Calculated properties

Formula  Space group  Method  Remark  Excess enthalpy over a mechanical mixture of I4/mcm CrSb2 and I4/mcm WSb2 [meV/atom]
CrWSb4  I422  LDA  doubtful: it includes the strain energy of another functional's geometry  -32.75